Simulation summary

The reaction [C2H3O2]* + Hf(NO3)4 → NO3* + [C2H3O2]Hf(NO3)3* at a full inhibitor layer of acetic acid (bound by AcOH + OH* → C2H3O2* + H2O; 6.7 per nm²), less one molecule per cell, on amorphous HfO2 with 6.7 OH per 100 Å² of surface (1.19 nm² supercell) was studied in r²SCAN+rVV10 (remark: not checked against measurements; one patch of a glass that a learned potential made), where its final-state energy with products adsorbed, relative to reactants at infinite separation equals -0.73 eV.
Within transition-state theory on optB88-vdW//r²SCAN+rVV10, the reaction HfCp(NMe2)3 → Hf(C5H5)(NMe2)2* + NMe2* (opening one of the surface's Si-O bonds; HfCp(NMe2)3 = (cyclopentadienyl)tris(dimethylamido)hafnium) on α-cristobalite SiO2(101) slab with 4.9 Si-H terminations per nm² of surface (10 Pa gas pressure, 1.63 nm² cell) (remark: r2SCAN+rVV10 missed its lab check on sticking probabilities; a lower path may exist; with estimated vibrations) is found to have a log10 of the rate constant from the adsorbed state in s⁻¹ at 250 °C of -16.6.
Within transition-state theory on optB88-vdW//r²SCAN+rVV10, tricarbonyl(cycloheptatriene)molybdenum adsorbed on a full inhibitor layer of trimethoxy(propyl)silane (bound by Si(nPr)(OMe)3 → SiC5H13O2* + CH3O*; 1.7 per nm²) on clean TiN(100) surface (1.78 nm² supercell) (remark: not checked against measurements; with estimated vibrations) is found to have an activation energy for molecular desorption from the Arrhenius equation at 250 °C of 1.02 eV, a log10 of the molecular desorption rate constant in s⁻¹ at 150 °C of 8.0, a log10 of the molecular desorption rate constant in s⁻¹ at 250 °C of 10.3 and a log10 of the molecular desorption rate constant in s⁻¹ at 350 °C of 11.9.